crystal  space group  method  result  experiment
Be₆Mn₂₃  R3m, no. 160  r2SCAN meta-GGA  density 5.95 g/cm³; energy above competing phases 72 meV/atom; cohesive energy 3.35 eV/atom; states at Fermi level 0.38 per eV per atom  -
AgMo₆C  Cm, no. 8  r2SCAN meta-GGA  density 9.82 g/cm³; energy above competing phases 70 meV/atom; cohesive energy 5.51 eV/atom; states at Fermi level 0.50 per eV per atom  -
IrPt₂CoTe₆  R3m, no. 160  DFT (PBEsol)  density 10.31 g/cm³; states at Fermi level 0.59 per eV per atom  -
Al₈Fe₄Zr  I4/mmm, no. 139  r2SCAN meta-GGA  density 4.82 g/cm³; energy above competing phases -30 meV/atom; cohesive energy 4.47 eV/atom; states at Fermi level 0.40 per eV per atom  -
Nb₂MnN₃  Cmcm, no. 63  r2SCAN meta-GGA  density 7.41 g/cm³; energy above competing phases 30 meV/atom; cohesive energy 6.14 eV/atom; states at Fermi level 0.05 per eV per atom  -
Fe₂NiCl₆  C2/c, no. 15  r2SCAN+U+rVV10  density 3.17 g/cm³; energy above competing phases 106 meV/atom  -
ErYSeO6  P212121  r2SCAN+rVV10  density 6.60 g/cm³; energy above competing phases 40 meV/atom  -
As₂Se₃  P2₁/m, no. 11  r2SCAN+D4  density 5.20 g/cm³; energy above competing phases 25 meV/atom  As2Se3 (amorphous): density 4.6 g/cm³